First-principles data

crystal, symmetry, theory, result
TiNbRu₃Al, "Amm2, no. 38", hybrid DFT (HSE06), "near-Fermi-level density of states (DOS, window half-width ≈ 0.2 eV) 0.117 states/eV per atom"
BeHg₃S₂Se₂, "Fmm2, no. 42", r2SCAN+D3(BJ), mean atomic volume 23.8 Å^3/atom